Nb5 Te4 in #87 by rMS-RPBEl → mean density of states in a window of roughly ±0.4 eV centred on E_F 0.619 states/eV per atom